According to ωB97X-D3(BJ), the gas-phase silylation Mo(CH2CHCH2)Cp(CO)2 + Si2H6 → Mo(SiH3)Cp(CO)2 + SiH3CH2CHCH2 (remark: an atom bridges the metal and another atom in the product) has a r_Mo–Si (new bond in product 1) of 2.31 angstrom, a Mo–Si Mayer bond order in the first product (new bond) of 1.09 and a Hirshfeld atomic charge of molybdenum in product 1 of 0.25 e.